First-principles data

non-crystalline InGaZnO4, In atom (bonded to 6 O; 2.61 Å from the defect) at interstitial H (charge +1; as a hydroxyl; nearest metals Zn at 2.3 Å, In at 2.5 Å, In at 2.6 Å, Ga at 2.8 Å and Zn at 3.0 Å) by HSE06 on r²SCAN geometries (remark: such values missed their lab check, which had only other elements; a learned potential made the glass) => quadrupole coupling C_Q of ¹¹⁵In 134 MHz